Simulation summary

According to DFT (r2SCAN), an In atom inserted into amorphous SiBCN containing 8% H (charge state +1, averaged over cells) (remark: the glass is a bond-switching model) has a QTAIM charge of In at the transition state of migration of 0.79 e, a saddle-point net spin moment for migration of 0 μ_B, a nearest-neighbor distance of In at the transition state of migration of 2.42 angstrom and an E_strain(TS) of the amorphous host, migration of 0.43 eV.